| crystal | space group | system | method | remark | result |
|---|---|---|---|---|---|
| 4H-SiC | P63mc | Co on Si's site, 4H polytype, charge 0, spin 1/2, on the hexagonal site of Si, about Cs symmetry, nucleus: C with 3 Si at 1.85 Å and 1 Co at 1.96 Å, 1.96 Å from the atom with the most spin | r2SCAN on HSE06 geometries | may be spin-contaminated; in a test radical the isotropic part was over 25% off the all-electron value | isotropic ¹³C hyperfine coupling constant 43.6 MHz; ¹³C anisotropic hyperfine parameter b (A∥ = a + 2b) 13.3 MHz |
| C | Fd-3m | interstitial C next to interstitial C, charge +1, spin 1/2, about C2h symmetry, nucleus: C with 3 C at 1.33 to 1.35 Å, part of the defect and with the most spin, mean of 2 alike | HSE06 | - | isotropic ¹³C hyperfine coupling constant 19.0 MHz; ¹³C anisotropic hyperfine parameter b (A∥ = a + 2b) 36.3 MHz; spin-up minus spin-down electron count in the atom's Voronoi cell 0.297 electrons; s-orbital spin population in the atom's PAW sphere 0.009 electrons; spin-up minus spin-down p occupation in the atom's PAW sphere 0.192 electrons |
| monoclinic ZrO2 | P21/c | C on O's site, charge -1, spin 1/2, on the O site with 4 Zr at a mean 2.21 Å, about C1 symmetry, nucleus: C with 4 Zr at 2.17 to 2.28 Å, part of the defect and with the most spin | HSE06 | this charge is never the stable one | isotropic ¹³C hyperfine coupling constant 22.3 MHz; ¹³C anisotropic hyperfine parameter b (A∥ = a + 2b) 58.2 MHz; spin-up minus spin-down electron count in the atom's Voronoi cell 0.696 electrons; s-orbital spin population in the atom's PAW sphere 0.015 electrons; spin-up minus spin-down p occupation in the atom's PAW sphere 0.339 electrons |
| zinc-blende SiGe | F-43m | C on Si's site next to a vacancy of Si, an ordered alloy, charge +1, spin 1/2, about Cs symmetry, nucleus: C with 4 Ge at 2.07 to 2.09 Å, part of the defect, 2.07 Å from the atom with the most spin | r2SCAN on HSE06 geometries | sensitive to the k-mesh; in a test radical the isotropic part was over 25% off the all-electron value | isotropic ¹³C hyperfine coupling constant 35.6 MHz; ¹³C anisotropic hyperfine parameter b (A∥ = a + 2b) 5.25 MHz |
| low quartz (SiO2) | - | F in an interstitial position paired with a substitutional C impurity at the O site (F_i–C_O), charge 0, spin 1/2, about C1 symmetry, nucleus: C with 1 F at 1.36 Å and 2 Si at 1.82 Å, part of the defect and with the most spin | PBEsol on HSE06 geometries | - | isotropic ¹³C hyperfine coupling constant 49.5 MHz; ¹³C anisotropic hyperfine parameter b (A∥ = a + 2b) 68.8 MHz; spin-up minus spin-down electron count in the atom's Voronoi cell 0.722 electrons |
| α-Al2O3 | R-3c | H in an interstitial position paired with a substitutional C impurity at the O site (H_i–C_O), charge 0, spin 1/2, about C1 symmetry, nucleus: C with 1 H at 1.09 Å and 4 Al at 1.96 to 2.08 Å, part of the defect and with the most spin | PBEsol on HSE06 geometries | - | isotropic ¹³C hyperfine coupling constant 44.1 MHz; ¹³C anisotropic hyperfine parameter b (A∥ = a + 2b) 62.6 MHz; spin-up minus spin-down electron count in the atom's Voronoi cell 0.611 electrons |